First-principles data

Task: estimate the G0W0@ωB97X-D3(BJ)//ωB97X-D3(BJ) result for gaseous B(CF3)2 (name: bis(trifluoromethyl)boron) (remark: not checked against measurements).
Answer: binding energy of occupied level 1 counted down from the HOMO, degenerate levels counted once 10.8 eV, binding energy of occupied level 2 counted down from the HOMO, degenerate levels counted once 13.8 eV, binding energy of occupied level 3 counted down from the HOMO, degenerate levels counted once 15.3 eV, binding energy of occupied level 4 counted down from the HOMO, degenerate levels counted once 15.8 eV, binding energy of occupied level 5 counted down from the HOMO, degenerate levels counted once 15.8 eV and binding energy of occupied level 6 counted down from the HOMO, degenerate levels counted once 16.4 eV

Task: estimate the G0W0@ωB97X-D3(BJ)//ωB97X-D3(BJ) result for gaseous SeO2F (name: fluorodioxoselenium) (remark: not checked against measurements).
Answer: binding energy of occupied level 1 counted down from the HOMO, degenerate levels counted once 12.3 eV, binding energy of occupied level 2 counted down from the HOMO, degenerate levels counted once 12.8 eV, binding energy of occupied level 3 counted down from the HOMO, degenerate levels counted once 13.0 eV, binding energy of occupied level 4 counted down from the HOMO, degenerate levels counted once 13.6 eV, binding energy of occupied level 5 counted down from the HOMO, degenerate levels counted once 14.0 eV and binding energy of occupied level 6 counted down from the HOMO, degenerate levels counted once 14.8 eV

Task: estimate the G0W0@ωB97X-D3(BJ)//ωB97X-D3(BJ) result for gaseous AlMe2(tBu) (name: (tert-butyl)dimethylaluminium).
Answer: binding energy of occupied level 1 counted down from the HOMO, degenerate levels counted once 8.9 eV

Q: What does G0W0@ωB97X-D3(BJ)//ωB97X-D3(BJ) give for gaseous GaCl3(PMe3) (name: trichloro(trimethylphosphine)gallium)?
A: The binding energy of occupied level 1 counted down from the HOMO, degenerate levels counted once is 10.2 eV.

Task: estimate the G0W0@ωB97X-D3(BJ)//ωB97X-D3(BJ) result for gaseous Se(tBu)Cl (name: (tert-butyl)chloroselenium).
Answer: binding energy of occupied level 1 counted down from the HOMO, degenerate levels counted once 8.6 eV, binding energy of occupied level 2 counted down from the HOMO, degenerate levels counted once 10.5 eV, binding energy of occupied level 3 counted down from the HOMO, degenerate levels counted once 12.1 eV, binding energy of occupied level 4 counted down from the HOMO, degenerate levels counted once 12.2 eV, binding energy of occupied level 5 counted down from the HOMO, degenerate levels counted once 12.5 eV and binding energy of occupied level 6 counted down from the HOMO, degenerate levels counted once 13.1 eV

Task: estimate the G0W0@ωB97X-D3(BJ)//ωB97X-D3(BJ) result for gaseous GeMe3(NMe2) (name: (dimethylamino)trimethylgermane).
Answer: binding energy of occupied level 1 counted down from the HOMO, degenerate levels counted once 8.2 eV, binding energy of occupied level 2 counted down from the HOMO, degenerate levels counted once 10.6 eV, binding energy of occupied level 3 counted down from the HOMO, degenerate levels counted once 11.3 eV, binding energy of occupied level 4 counted down from the HOMO, degenerate levels counted once 12.8 eV, binding energy of occupied level 5 counted down from the HOMO, degenerate levels counted once 13.7 eV and binding energy of occupied level 6 counted down from the HOMO, degenerate levels counted once 13.9 eV

Task: estimate the G0W0@ωB97X-D3(BJ)//ωB97X-D3(BJ) result for gaseous GeCl2(NMe2)2 (name: dichlorobis(dimethylamino)germane).
Answer: binding energy of occupied level 1 counted down from the HOMO, degenerate levels counted once 9.0 eV, binding energy of occupied level 2 counted down from the HOMO, degenerate levels counted once 9.3 eV, binding energy of occupied level 3 counted down from the HOMO, degenerate levels counted once 11.4 eV, binding energy of occupied level 4 counted down from the HOMO, degenerate levels counted once 11.7 eV, binding energy of occupied level 5 counted down from the HOMO, degenerate levels counted once 11.8 eV and binding energy of occupied level 6 counted down from the HOMO, degenerate levels counted once 12.6 eV

Task: estimate the G0W0@ωB97X-D3(BJ)//ωB97X-D3(BJ) result for gaseous SeMe (name: methylselenium) (remark: not checked against measurements).
Answer: binding energy of occupied level 1 counted down from the HOMO, degenerate levels counted once 8.7 eV, binding energy of occupied level 2 counted down from the HOMO, degenerate levels counted once 9.2 eV, binding energy of occupied level 3 counted down from the HOMO, degenerate levels counted once 10.3 eV, binding energy of occupied level 4 counted down from the HOMO, degenerate levels counted once 12.2 eV, binding energy of occupied level 5 counted down from the HOMO, degenerate levels counted once 12.5 eV and binding energy of occupied level 6 counted down from the HOMO, degenerate levels counted once 15.1 eV

Q: What does G0W0@ωB97X-D3(BJ)//ωB97X-D3(BJ) give for gaseous BMe2(acac) (name: (acetylacetonato)dimethylborane)?
A: The binding energy of occupied level 1 counted down from the HOMO, degenerate levels counted once is 8.9 eV, the binding energy of occupied level 2 counted down from the HOMO, degenerate levels counted once is 10.6 eV, the binding energy of occupied level 3 counted down from the HOMO, degenerate levels counted once is 11.0 eV, the binding energy of occupied level 4 counted down from the HOMO, degenerate levels counted once is 11.4 eV, the binding energy of occupied level 5 counted down from the HOMO, degenerate levels counted once is 12.5 eV and the binding energy of occupied level 6 counted down from the HOMO, degenerate levels counted once is 12.9 eV.

Task: estimate the G0W0@ωB97X-D3(BJ)//ωB97X-D3(BJ) result for gaseous Si(NMe2) (name: (dimethylamido)silicon) (remark: not checked against measurements).
Answer: binding energy of occupied level 1 counted down from the HOMO, degenerate levels counted once 6.7 eV, binding energy of occupied level 2 counted down from the HOMO, degenerate levels counted once 9.7 eV, binding energy of occupied level 3 counted down from the HOMO, degenerate levels counted once 10.1 eV, binding energy of occupied level 4 counted down from the HOMO, degenerate levels counted once 10.8 eV, binding energy of occupied level 5 counted down from the HOMO, degenerate levels counted once 13.5 eV and binding energy of occupied level 6 counted down from the HOMO, degenerate levels counted once 14.0 eV

Q: What does G0W0@ωB97X-D3(BJ)//ωB97X-D3(BJ) give for gaseous TiH2F2 (name: difluorodihydridotitanium) (remark: not checked against measurements)?
A: The binding energy of occupied level 1 counted down from the HOMO, degenerate levels counted once is 12.0 eV, the binding energy of occupied level 2 counted down from the HOMO, degenerate levels counted once is 12.4 eV, the binding energy of occupied level 3 counted down from the HOMO, degenerate levels counted once is 15.6 eV, the binding energy of occupied level 4 counted down from the HOMO, degenerate levels counted once is 15.9 eV, the binding energy of occupied level 5 counted down from the HOMO, degenerate levels counted once is 16.5 eV and the binding energy of occupied level 6 counted down from the HOMO, degenerate levels counted once is 36.5 eV.

Q: What does G0W0@ωB97X-D3(BJ)//ωB97X-D3(BJ) give for gaseous Mg(NHMe)2 (name: bis(methylamido)magnesium)?
A: The binding energy of occupied level 1 counted down from the HOMO, degenerate levels counted once is 8.2 eV.

Q: What does G0W0@ωB97X-D3(BJ)//ωB97X-D3(BJ) give for gaseous Al(tBu)2 (name: bis(tert-butyl)aluminium) (remark: not checked against measurements)?
A: The binding energy of occupied level 1 counted down from the HOMO, degenerate levels counted once is 6.9 eV, the binding energy of occupied level 2 counted down from the HOMO, degenerate levels counted once is 8.4 eV, the binding energy of occupied level 3 counted down from the HOMO, degenerate levels counted once is 8.8 eV, the binding energy of occupied level 4 counted down from the HOMO, degenerate levels counted once is 10.5 eV, the binding energy of occupied level 5 counted down from the HOMO, degenerate levels counted once is 11.2 eV and the binding energy of occupied level 6 counted down from the HOMO, degenerate levels counted once is 11.6 eV.

Task: estimate the G0W0@ωB97X-D3(BJ)//ωB97X-D3(BJ) result for gaseous BCl2(OPh) (name: dichloro(phenoxy)borane).
Answer: binding energy of occupied level 1 counted down from the HOMO, degenerate levels counted once 9.3 eV, binding energy of occupied level 2 counted down from the HOMO, degenerate levels counted once 9.7 eV, binding energy of occupied level 3 counted down from the HOMO, degenerate levels counted once 11.7 eV, binding energy of occupied level 4 counted down from the HOMO, degenerate levels counted once 12.0 eV, binding energy of occupied level 5 counted down from the HOMO, degenerate levels counted once 12.1 eV and binding energy of occupied level 6 counted down from the HOMO, degenerate levels counted once 12.6 eV

Task: estimate the G0W0@ωB97X-D3(BJ)//ωB97X-D3(BJ) result for gaseous ClF2 (name: chlorine difluoride) (remark: not checked against measurements).
Answer: binding energy of occupied level 1 counted down from the HOMO, degenerate levels counted once 12.7 eV, binding energy of occupied level 2 counted down from the HOMO, degenerate levels counted once 13.1 eV, binding energy of occupied level 3 counted down from the HOMO, degenerate levels counted once 13.1 eV, binding energy of occupied level 4 counted down from the HOMO, degenerate levels counted once 14.6 eV, binding energy of occupied level 5 counted down from the HOMO, degenerate levels counted once 15.0 eV and binding energy of occupied level 6 counted down from the HOMO, degenerate levels counted once 15.9 eV

Task: estimate the G0W0@ωB97X-D3(BJ)//ωB97X-D3(BJ) result for gaseous HfCp(OMe)2 (name: (cyclopentadienyl)dimethoxohafnium) (remark: not checked against measurements).
Answer: binding energy of occupied level 1 counted down from the HOMO, degenerate levels counted once 5.7 eV, binding energy of occupied level 2 counted down from the HOMO, degenerate levels counted once 8.9 eV, binding energy of occupied level 3 counted down from the HOMO, degenerate levels counted once 9.1 eV, binding energy of occupied level 4 counted down from the HOMO, degenerate levels counted once 10.2 eV, binding energy of occupied level 5 counted down from the HOMO, degenerate levels counted once 10.5 eV and binding energy of occupied level 6 counted down from the HOMO, degenerate levels counted once 10.8 eV

Q: What does G0W0@ωB97X-D3(BJ)//ωB97X-D3(BJ) give for gaseous P(OEt) (name: ethoxophosphorus) (remark: not checked against measurements)?
A: The binding energy of occupied level 1 counted down from the HOMO, degenerate levels counted once is 8.3 eV, the binding energy of occupied level 2 counted down from the HOMO, degenerate levels counted once is 8.8 eV, the binding energy of occupied level 3 counted down from the HOMO, degenerate levels counted once is 11.8 eV, the binding energy of occupied level 4 counted down from the HOMO, degenerate levels counted once is 12.4 eV, the binding energy of occupied level 5 counted down from the HOMO, degenerate levels counted once is 12.5 eV and the binding energy of occupied level 6 counted down from the HOMO, degenerate levels counted once is 13.5 eV.

Task: estimate the G0W0@ωB97X-D3(BJ)//ωB97X-D3(BJ) result for gaseous GaH2(OH2) (name: aquadihydridogallium) (remark: not checked against measurements).
Answer: binding energy of occupied level 1 counted down from the HOMO, degenerate levels counted once 7.1 eV, binding energy of occupied level 2 counted down from the HOMO, degenerate levels counted once 10.3 eV, binding energy of occupied level 3 counted down from the HOMO, degenerate levels counted once 10.8 eV, binding energy of occupied level 4 counted down from the HOMO, degenerate levels counted once 12.8 eV, binding energy of occupied level 5 counted down from the HOMO, degenerate levels counted once 13.2 eV and binding energy of occupied level 6 counted down from the HOMO, degenerate levels counted once 15.0 eV

Task: estimate the G0W0@ωB97X-D3(BJ)//ωB97X-D3(BJ) result for gaseous IrOCl4 (name: tetrachlorooxoiridium) (remark: not checked against measurements).
Answer: binding energy of occupied level 1 counted down from the HOMO, degenerate levels counted once 10.6 eV, binding energy of occupied level 2 counted down from the HOMO, degenerate levels counted once 10.8 eV, binding energy of occupied level 3 counted down from the HOMO, degenerate levels counted once 11.2 eV, binding energy of occupied level 4 counted down from the HOMO, degenerate levels counted once 11.6 eV, binding energy of occupied level 5 counted down from the HOMO, degenerate levels counted once 11.7 eV and binding energy of occupied level 6 counted down from the HOMO, degenerate levels counted once 11.8 eV

Q: What does G0W0@ωB97X-D3(BJ)//ωB97X-D3(BJ) give for gaseous PdO (name: palladium monoxide) (remark: not checked against measurements)?
A: The binding energy of occupied level 1 counted down from the HOMO, degenerate levels counted once is 8.7 eV, the binding energy of occupied level 2 counted down from the HOMO, degenerate levels counted once is 9.3 eV, the binding energy of occupied level 3 counted down from the HOMO, degenerate levels counted once is 9.5 eV, the binding energy of occupied level 4 counted down from the HOMO, degenerate levels counted once is 10.1 eV, the binding energy of occupied level 5 counted down from the HOMO, degenerate levels counted once is 10.7 eV and the binding energy of occupied level 6 counted down from the HOMO, degenerate levels counted once is 10.8 eV.

Q: What does G0W0@ωB97X-D3(BJ)//ωB97X-D3(BJ) give for gaseous MoCpF (name: (cyclopentadienyl)fluoromolybdenum) (remark: not checked against measurements)?
A: The binding energy of occupied level 1 counted down from the HOMO, degenerate levels counted once is 6.5 eV, the binding energy of occupied level 2 counted down from the HOMO, degenerate levels counted once is 7.1 eV, the binding energy of occupied level 3 counted down from the HOMO, degenerate levels counted once is 7.4 eV, the binding energy of occupied level 4 counted down from the HOMO, degenerate levels counted once is 7.7 eV, the binding energy of occupied level 5 counted down from the HOMO, degenerate levels counted once is 10.0 eV and the binding energy of occupied level 6 counted down from the HOMO, degenerate levels counted once is 13.2 eV.

Q: What does G0W0@ωB97X-D3(BJ)//ωB97X-D3(BJ) give for gaseous IrF(CO) (name: carbonylfluoroiridium) (remark: not checked against measurements)?
A: The binding energy of occupied level 1 counted down from the HOMO, degenerate levels counted once is 10.1 eV, the binding energy of occupied level 2 counted down from the HOMO, degenerate levels counted once is 10.2 eV, the binding energy of occupied level 3 counted down from the HOMO, degenerate levels counted once is 10.7 eV, the binding energy of occupied level 4 counted down from the HOMO, degenerate levels counted once is 10.9 eV, the binding energy of occupied level 5 counted down from the HOMO, degenerate levels counted once is 11.4 eV and the binding energy of occupied level 6 counted down from the HOMO, degenerate levels counted once is 12.1 eV.

Task: estimate the G0W0@ωB97X-D3(BJ)//ωB97X-D3(BJ) result for gaseous GeF(hmds) (name: (bis(trimethylsilyl)amido)fluorogermanium).
Answer: binding energy of occupied level 1 counted down from the HOMO, degenerate levels counted once 9.6 eV, binding energy of occupied level 2 counted down from the HOMO, degenerate levels counted once 9.6 eV, binding energy of occupied level 3 counted down from the HOMO, degenerate levels counted once 10.7 eV, binding energy of occupied level 4 counted down from the HOMO, degenerate levels counted once 11.0 eV, binding energy of occupied level 5 counted down from the HOMO, degenerate levels counted once 11.7 eV and binding energy of occupied level 6 counted down from the HOMO, degenerate levels counted once 11.9 eV

Task: estimate the G0W0@ωB97X-D3(BJ)//ωB97X-D3(BJ) result for gaseous AlCl2(OEt) (name: dichloro(ethoxo)aluminium).
Answer: binding energy of occupied level 1 counted down from the HOMO, degenerate levels counted once 11.3 eV

Q: What does G0W0@ωB97X-D3(BJ)//ωB97X-D3(BJ) give for gaseous SOF2 (name: thionyl fluoride)?
A: The binding energy of occupied level 1 counted down from the HOMO, degenerate levels counted once is 12.6 eV, the binding energy of occupied level 2 counted down from the HOMO, degenerate levels counted once is 14.1 eV, the binding energy of occupied level 3 counted down from the HOMO, degenerate levels counted once is 14.9 eV, the binding energy of occupied level 4 counted down from the HOMO, degenerate levels counted once is 16.3 eV, the binding energy of occupied level 5 counted down from the HOMO, degenerate levels counted once is 17.1 eV and the binding energy of occupied level 6 counted down from the HOMO, degenerate levels counted once is 18.5 eV.

Task: estimate the G0W0@ωB97X-D3(BJ)//ωB97X-D3(BJ) result for gaseous NsBu2 (name: di-sec-butylaminyl radical) (remark: not checked against measurements).
Answer: binding energy of occupied level 1 counted down from the HOMO, degenerate levels counted once 9.1 eV, binding energy of occupied level 2 counted down from the HOMO, degenerate levels counted once 9.4 eV, binding energy of occupied level 3 counted down from the HOMO, degenerate levels counted once 10.0 eV, binding energy of occupied level 4 counted down from the HOMO, degenerate levels counted once 11.3 eV, binding energy of occupied level 5 counted down from the HOMO, degenerate levels counted once 11.9 eV and binding energy of occupied level 6 counted down from the HOMO, degenerate levels counted once 12.1 eV

Q: What does G0W0@ωB97X-D3(BJ)//ωB97X-D3(BJ) give for gaseous SnCl3(OMe) (name: trichloro(methoxo)tin)?
A: The binding energy of occupied level 1 counted down from the HOMO, degenerate levels counted once is 11.3 eV.

Task: estimate the G0W0@ωB97X-D3(BJ)//ωB97X-D3(BJ) result for gaseous ZrCl3Br (name: bromotrichlorozirconium) (remark: not checked against measurements).
Answer: binding energy of occupied level 1 counted down from the HOMO, degenerate levels counted once 11.4 eV, binding energy of occupied level 2 counted down from the HOMO, degenerate levels counted once 12.1 eV, binding energy of occupied level 3 counted down from the HOMO, degenerate levels counted once 12.5 eV, binding energy of occupied level 4 counted down from the HOMO, degenerate levels counted once 13.1 eV, binding energy of occupied level 5 counted down from the HOMO, degenerate levels counted once 13.6 eV and binding energy of occupied level 6 counted down from the HOMO, degenerate levels counted once 23.9 eV

Q: What does G0W0@ωB97X-D3(BJ)//ωB97X-D3(BJ) give for gaseous Hmmp (name: 1-methoxy-2-methyl-2-propanol)?
A: The binding energy of occupied level 1 counted down from the HOMO, degenerate levels counted once is 10.4 eV, the binding energy of occupied level 2 counted down from the HOMO, degenerate levels counted once is 11.7 eV, the binding energy of occupied level 3 counted down from the HOMO, degenerate levels counted once is 12.2 eV, the binding energy of occupied level 4 counted down from the HOMO, degenerate levels counted once is 12.9 eV, the binding energy of occupied level 5 counted down from the HOMO, degenerate levels counted once is 13.7 eV and the binding energy of occupied level 6 counted down from the HOMO, degenerate levels counted once is 14.5 eV.

Q: What does G0W0@ωB97X-D3(BJ)//ωB97X-D3(BJ) give for gaseous SiF2I2 (name: difluorodiiodosilane)?
A: The binding energy of occupied level 1 counted down from the HOMO, degenerate levels counted once is 10.3 eV, the binding energy of occupied level 2 counted down from the HOMO, degenerate levels counted once is 10.5 eV, the binding energy of occupied level 3 counted down from the HOMO, degenerate levels counted once is 11.0 eV, the binding energy of occupied level 4 counted down from the HOMO, degenerate levels counted once is 11.2 eV, the binding energy of occupied level 5 counted down from the HOMO, degenerate levels counted once is 12.2 eV and the binding energy of occupied level 6 counted down from the HOMO, degenerate levels counted once is 14.2 eV.

Q: What does G0W0@ωB97X-D3(BJ)//ωB97X-D3(BJ) give for gaseous SbH2(OMe) (name: dihydrido(methoxo)antimony)?
A: The binding energy of occupied level 1 counted down from the HOMO, degenerate levels counted once is 10.0 eV.

Q: What does G0W0@ωB97X-D3(BJ)//ωB97X-D3(BJ) give for gaseous Zr(vinyl)4 (name: tetravinylzirconium) (remark: not checked against measurements)?
A: The binding energy of occupied level 1 counted down from the HOMO, degenerate levels counted once is 9.2 eV, the binding energy of occupied level 2 counted down from the HOMO, degenerate levels counted once is 9.5 eV, the binding energy of occupied level 3 counted down from the HOMO, degenerate levels counted once is 9.9 eV, the binding energy of occupied level 4 counted down from the HOMO, degenerate levels counted once is 10.4 eV, the binding energy of occupied level 5 counted down from the HOMO, degenerate levels counted once is 10.7 eV and the binding energy of occupied level 6 counted down from the HOMO, degenerate levels counted once is 13.6 eV.